DFT results

Task: estimate the vdW-DF-cx result for a neutral hydrogen interstitial (H$_\text{i}$) in Ba$_5$Mg$_4$In$_4$ (P$\bar{1}$, triclinic) (26-atom supercell, referenced to the pure elements) (remark: doubtful: it includes the strain energy of another functional's geometry).
Answer: formation energy -0.93 eV

Task: estimate the r2SCAN result for a neutral carbon interstitial (C$_\text{i}$) in CaCO$_3$ (P$\bar{1}$, triclinic) (30-atom supercell, referenced to the pure elements).
Answer: formation energy 4.06 eV

Task: estimate the N12 result for a neutral palladium-on-copper antisite (Pd$_\text{Cu}$) in RhPdCuAl (F$\bar{4}$3m, cubic) (32-atom supercell, referenced to the pure elements).
Answer: formation energy 0.64 eV

Q: What does PBEsol give for a neutral silver-on-arsenic antisite (Ag$_\text{As}$) in Ca$_3$Ag$_3$As$_2$Sb (P31m, trigonal) (27-atom supercell, referenced to the pure elements)?
A: The formation energy is 2.69 eV.

Task: estimate the MACE-MPA-0 (machine-learned potential) result for a neutral Pt vacancy (site 1 of 3) in Ba2Pt4NiGe3 (P-4m2) (30-atom cell, from the pure elements).
Answer: formation energy 1.08 eV

Q: What does PET-MAD-S 1.6 (machine-learned potential) give for a neutral rhodium-on-gold antisite (Rh$_\text{Au}$) in NbRhAu (I4mm, tetragonal) (27-atom supercell, referenced to the pure elements)?
A: The formation energy is -0.32 eV.

Task: estimate the PBEsol result for a neutral missing zinc atom (v$_\text{Zn}$) in Sc$_4$Pt$_2$AgZn (R$\bar{3}$m, rhombohedral) (32-atom supercell, referenced to the pure elements).
Answer: formation energy 0.85 eV

Task: estimate the PBEsol result for a neutral platinum-on-tantalum antisite (Pt$_\text{Ta}$) in TiTaCo$_4$Pt$_2$ (Pmm2, orthorhombic) (32-atom supercell, referenced to the pure elements).
Answer: formation energy 2.42 eV

Task: estimate the PBEsol result for a neutral missing palladium atom (v$_\text{Pd}$) (next to 6 Ba and 1 Rh) in Ba$_6$RhPd$_2$Au (R3, rhombohedral) (30-atom supercell, referenced to the pure elements).
Answer: formation energy 0.64 eV

Task: estimate the AM05 result for a neutral silicon-on-germanium antisite (Si$_\text{Ge}$) in GeSi$_5$ (P6$_3$mc, hexagonal) (Ge-rich environment, 48 atoms per supercell) (remark: doubtful: it includes the strain energy of another functional's geometry).
Answer: formation energy -0.12 eV

Task: estimate the r2SCAN+rVV10 result for a neutral boron interstitial (B$_\text{i}$) in Ta$_3$Cr (P4/mmm, tetragonal) (Cr-rich environment, 32 atoms per supercell).
Answer: formation energy -0.25 eV

Task: estimate the r2SCAN result for a neutral missing niobium atom (v$_\text{Nb}$) (site 1 of 4) in TiNb$_4$TaC$_6$ (P1, triclinic) (36-atom supercell, referenced to the pure elements).
Answer: formation energy 4.87 eV

Task: estimate the r2SCAN result for a neutral missing lanthanum atom (v$_\text{La}$) (next to 6 Te) in La$_4$PoTe$_3$ (Pm$\bar{3}$m, cubic) (32-atom supercell, referenced to the pure elements) (remark: doubtful).
Answer: formation energy 1.65 eV

Q: What does r2SCAN give for a neutral palladium-on-magnesium antisite (Pd$_\text{Mg}$) in Mg$_2$ScPd$_3$ (P4/mmm, tetragonal) (24-atom supercell, referenced to the pure elements)?
A: The formation energy is 0.59 eV.

Task: estimate the PET-OMat-S (machine-learned potential) result for a neutral Co vacancy in MnCoPt6 (P4/mmm) (32-atom cell, from the pure elements) (remark: not the ground state).
Answer: formation energy 0.68 eV

Q: What does PET-OMat-S (machine-learned potential) give for a neutral scandium-on-tin antisite (Sc$_\text{Sn}$) in Sc$_{10}$Sn$_3$Sb$_3$ (P$\bar{6}$2m, hexagonal) (32-atom supercell, referenced to the pure elements)?
A: The formation energy is 2.98 eV.

Task: estimate the r2SCAN result for a neutral cobalt-on-antimony antisite (Co$_\text{Sb}$) in CoPdSb$_2$ (P$\bar{3}$m1, trigonal) (36-atom supercell, referenced to the pure elements).
Answer: formation energy 1.38 eV

Task: estimate the PBEsol result for a neutral hydrogen interstitial (H$_\text{i}$) in YCuS$_2$ (P2$_1$/c, monoclinic) (32-atom supercell, referenced to the pure elements).
Answer: formation energy 1.23 eV

Q: What does BEEF-vdW give for a neutral scandium-on-platinum antisite (Sc$_\text{Pt}$) in Sc$_4$Pt$_2$AgCu (R$\bar{3}$m, rhombohedral) (32-atom supercell, referenced to the pure elements) (remark: doubtful: it includes the strain energy of another functional's geometry)?
A: The formation energy is 3.60 eV.

Q: What does r2SCAN+SOC give for a neutral missing lanthanum atom (v$_\text{La}$) (next to 1 La, 12 Ni and 3 Y) in La$_3$YNi$_8$ (Cm, monoclinic) (36-atom supercell, referenced to the pure elements) (remark: doubtful: it includes the strain energy of another functional's geometry)?
A: The formation energy is -0.12 eV.

Q: What does HSE06 give for a neutral nitrogen interstitial (N$_\text{i}$) in Ti$_6$N$_5$ (C2/m, monoclinic) (N-rich environment, 33 atoms per supercell) (remark: doubtful: it includes the strain energy of another functional's geometry)?
A: The formation energy is -2.42 eV.

Q: What does HSE06 give for a neutral platinum-on-silicon antisite (Pt$_\text{Si}$) (5-fold site) in BaPtSi$_3$ (I4mm, tetragonal) (25-atom supercell, referenced to the pure elements) (remark: doubtful: it includes the strain energy of another functional's geometry)?
A: The formation energy is -1.28 eV.

Task: estimate the MACE-MPA-0 (machine-learned potential) result for a neutral Ti vacancy (site 1 of 3) in SrTi2O5 (C2) (48-atom cell, from the pure elements).
Answer: formation energy 11.15 eV

Task: estimate the PET-MAD-S 1.6 (machine-learned potential) result for a neutral missing tantalum atom (v$_\text{Ta}$) in MgTa$_2$Pd$_9$ (P4/mmm, tetragonal) (24-atom supercell, referenced to the pure elements).
Answer: formation energy 1.81 eV

Q: What does AM05 give for a neutral missing molybdenum atom (v$_\text{Mo}$) (site 1 of 2) in La$_3$MoO$_6$ (R$\bar{3}$, rhombohedral) (40-atom supercell, referenced to the pure elements) (remark: not the ground state; doubtful: it includes the strain energy of another functional's geometry)?
A: The formation energy is -0.66 eV.

Q: What does HSE06 give for a neutral iridium-on-calcium antisite (Ir$_\text{Ca}$) in CaIr$_4$Si$_2$ (P4$_2$/mnm, tetragonal) (28-atom supercell, referenced to the pure elements) (remark: doubtful: it includes the strain energy of another functional's geometry)?
A: The formation energy is 4.24 eV.

Task: estimate the PET-MAD-S 1.6 (machine-learned potential) result for a neutral Cu interstitial in wurtzite CdTe (P63mc) (36-atom cell, Te-rich).
Answer: formation energy 1.16 eV

Task: estimate the r2SCAN result for a neutral Si vacancy (next to 10 Mo) in Mo10Si5P (C2) (32-atom cell, from the pure elements).
Answer: formation energy 2.85 eV

Task: estimate the r2SCAN result for a neutral selenium-on-bismuth antisite (Se$_\text{Bi}$) in BaBiSe$_3$ (P$\bar{1}$, triclinic) (30-atom supercell, referenced to the pure elements).
Answer: formation energy 1.95 eV

Q: What does WC give for a neutral lithium interstitial (Li$_\text{i}$) in TiSi$_3$TaC$_5$ (P3m1, trigonal) (40-atom supercell, referenced to the pure elements) (remark: doubtful: it includes the strain energy of another functional's geometry)?
A: The formation energy is 0.75 eV.

Q: What does HSE06 give for a neutral missing copper atom (v$_\text{Cu}$) in ZrNiCuZn (F$\bar{4}$3m, cubic) (32-atom supercell, referenced to the pure elements) (remark: doubtful: it includes the strain energy of another functional's geometry)?
A: The formation energy is 0.18 eV.

Task: estimate the PBEsol result for a neutral missing oxygen atom (v$_\text{O}$) (site 2 of 6) in SrTaNO$_2$ (Pm, monoclinic) (30-atom supercell, referenced to the pure elements).
Answer: formation energy 6.03 eV